First-principles data

Q: What does LAK on r2SCAN geometries give for a Ga atom (bonded to 4 O at 1.80 to 1.86 Å) in am-Ga$_2$O$_3$ (melt-quench model no. 7, without defects) (remark: such values missed their lab check; a learned potential made the glass)?
A: The nuclear quadrupole coupling constant C_Q of ⁷¹Ga is -17.6 MHz.

Q: What does r2SCAN give for α-Ga2O3 (R-3c) with F on 2.08% of the O sites (1.3×10²¹ cm⁻³) (periodic array of neutral dopants, at the undoped r2SCAN lattice, no spin-orbit coupling) (remark: not checked against measurements)?
A: The height of the Fermi level above the conduction band bottom is 1.273 eV.

Q: What does r2SCAN+rVV10 give for the reaction In(CH3)3(g) → In(CH3)2* + CH3* (dissociative adsorption; In(CH3)2 goes to the P atom and CH3 to the Ga atom) at two bonded surface atoms (bare Ga and bare P) on adsorbate-free GaP(110) (in-plane supercell area of 1.25 nm²)?
A: The new In-P bond length in the product is 2.54 angstrom and the new C-Ga bond length in the product is 1.98 angstrom.

Task: estimate the LDA result for the HfSSe/HfS$_2$ heterobilayer (HfSSe on top, ordered Se-Hf-S from the bottom) under interlayer sliding from AbC AbC to AbC BcA stacking (anion positions in capital letters, lowest plane first, strained to remove the lattice mismatch) (remark: not checked against measurements; the LDA lacks long-range dispersion).
Answer: interlayer binding energy (AbC AbC stacking) 13.17 meV/Å²

Task: estimate the r2SCAN result for the point defect Cd$_\text{N}$ in HfN (Fm$\bar{3}$m, cubic) (remark: not checked against measurements).
Answer: Cd impurity formation energy, referenced to bulk Cd and N$_2$ 10.63 eV

Task: estimate the rev-vdW-DF2//r2SCAN+rVV10 result for the etch step (*O)3SiF + Cl2(g) → (*O)2SiClF + *OCl (Cl2 breaking the Si-O back bond) on amorphous SiO$_2$ film surface carrying 4.1 fluorine atoms per nm² (Si site with initial d(Si–F) = 1.56 Å and d(Si–O) = 1.61, 1.62, 1.63 Å, 1.45 nm² supercell) (remark: not checked against measurements; one patch of a glass that a learned potential made; one site of one small amorphous model; the surface is metastable, as it has a lower form).
Answer: initial-state adsorption energy E$_{ads}$ (negative values indicate binding) -0.30 eV, reaction energy ΔE$_r$ from the isolated reactants to the product 0.25 eV and product energy relative to the isolated reactants, at the most favourable site found 0.07 eV

Task: estimate the G0W0@ωB97X-D3(BJ)//ωB97X-D3(BJ) result for gaseous HC3N (name: cyanoacetylene).
Answer: vertical ionization energy from occupied level 1 (counted from the HOMO, degenerate levels as one) 11.8 eV, vertical ionization energy from occupied level 2 (counted from the HOMO, degenerate levels as one) 14.0 eV, vertical ionization energy from occupied level 3 (counted from the HOMO, degenerate levels as one) 14.4 eV and vertical ionization energy from occupied level 4 (counted from the HOMO, degenerate levels as one) 18.9 eV

Task: estimate the HSE06 on r2SCAN geometries (VASP) result for interstitial Li at the (0001) I3 (T2) stacking fault in Si (P6$_3$/mmc, hexagonal) (charge state +1, relative to its most stable bulk site) (remark: not checked against measurements).
Answer: site energy at 0.0 Å from the fault center with 6 Si neighbors 0.014 eV